Simulation summary

ThHfAs (I4/mmm) by r2SCAN => mass density 11.36 g/cc, crystal binding energy relative to isolated atoms 5.96 eV/atom, D(EF) 0.636 per eV per atom
CsHf3ZrN5 (R3m) by r2SCAN+rVV10 => E_f -1.73 eV/atom
BiRhTe (P21/c, monoclinic) by r2SCAN+rVV10 => V/N 24.2 Å^3/atom
CsIr2Ge2 (I4/mmm, tetragonal), (001) slab by r2SCAN => work function 1.22 eV